First-principles data

When Ba11Sr4CaO16 (I4/mmm) is calculated with r2SCAN0, the total magnetic moment per atom is 0.00 Bohr magnetons per atom.